{"compound": "VWB2", "space_group": "Amm2, orthorhombic", "method": "PET-OMat-S (machine-learned potential)", "VRH shear modulus G [GPa]": 208.3, "aggregate Young's modulus Y (VRH) [GPa]": 505.8, "ν (Hill average)": 0.214, "polycrystalline longitudinal sound velocity [km s⁻¹]": 7.256, "transverse acoustic velocity vT in polycrystalline form [km s⁻¹]": 4.377, "θD^el [K]": 673.6}
{"compound": "CuZrP2", "space_group": "P4/nmm, tetragonal", "system": "at 6 GPa", "method": "mBEEF", "cell volume per atom [Å³ per atom]": 14.3}
{"compound": "ordered Cd0.2Mg0.2Zn0.6O", "space_group": "P1, triclinic", "method": "r²SCAN", "cell volume per atom [Å³ per atom]": 12.6}
{"compound": "ordered Ga0.875Al0.125Se0.625S0.375", "space_group": "P3m1, trigonal", "system": "at 3 GPa", "method": "HSE06+D3", "calculated minimum direct energy gap [eV]": 2.274}
{"compound": "C3H7PO2", "space_group": "P-1, triclinic", "system": "at 3 GPa", "method": "HSE06+D3", "cell parameter a [Å]": 5.379, "lattice parameter b [Å]": 6.177, "c-axis length [Å]": 7.331, "mass per unit volume [g/cm³]": 1.577, "average nearest-neighbor distance [Å]": 1.199, "d_min(H–first shell) [Å]": 1.085}
{"compound": "Bi3TeS2", "space_group": "P-3m1, trigonal", "method": "r2SCAN+D3(BJ)", "cell parameter a [Å]": 4.192, "c-axis length [Å]": 23.64, "mass per unit volume [g/cm³]": 7.555, "average nearest-neighbor distance [Å]": 2.913}
{"compound": "Hf2VS2Se4", "space_group": "Cm, monoclinic", "system": "+2% biaxial strain in the (001) plane, other dimensions held", "method": "vdW-DF2", "spin polarisation of the electronic states near the Fermi level [%]": 82.73, "max. atomic spin moment ms [μB]": 1.214}
{"compound": "AuBiTe", "space_group": "C2/c, monoclinic", "system": "+2.4% biaxial strain in the (001) plane", "method": "PBEsol0", "calculated band gap [eV]": 0.90}
{"compound": "La2Pd3PtAgGa3", "space_group": "Cm", "system": "-3% biaxial strain in the (001) plane, other dimensions held", "method": "GGA-PBEsol", "DOS near EF (about ±0.4 eV) [states/eV per atom]": 0.500, "strain energy [meV/atom]": 26.50, "average of the two in-plane principal stresses (tension taken as positive) [GPa]": -8.084}
{"compound": "Zn2HfGeO6", "space_group": "R3, rhombohedral", "method": "HSE", "remark": "doubtful: it includes the strain energy of another functional's geometry", "E_form [eV/atom]": -2.20}
{"compound": "CuAgSe3", "space_group": "C2", "method": "MACE-MPA-0 (machine-learned potential)", "cell volume per atom [Å³ per atom]": 22.4}
{"compound": "ordered Cd0.5Hg0.25Mg0.25Te", "space_group": "Cm, monoclinic", "method": "LDA", "hole conductivity effective mass (directional harmonic mean) [m0]": 0.146}
{"compound": "LiCo2SbSe4", "space_group": "I-42m", "method": "MACE-MPA-0 (machine-learned potential)", "elastic stiffness constant C11 [GPa]": 43.54, "elastic stiffness constant C12 [GPa]": 34.53, "elastic stiffness constant C13 [GPa]": 33.07, "elastic stiffness constant C33 [GPa]": 46.77, "elastic stiffness constant C44 [GPa]": -9.55}
{"compound": "In2P2SnO8", "space_group": "P-3, trigonal", "method": "HSE", "calculated band gap [eV]": 3.82}
{"compound": "ordered Mg0.25Zn0.75Se0.5Te0.5", "space_group": "Cmm2, orthorhombic", "method": "r2SCAN0", "strong optical absorption onset E_onset at 10 μm⁻¹ [eV]": 4.255, "reflectivity at 589 nm [%]": 17.68, "589 nm refractive index": 2.451, "193 nm refractive index": 3.321, "extinction coefficient k at 193 nm": 1.808}
{"compound": "Chevrel-phase Mo3Te4", "method": "r2SCAN+SOC", "remark": "doubtful: it includes the strain energy of another functional's geometry", "E_form [eV/atom]": -0.30}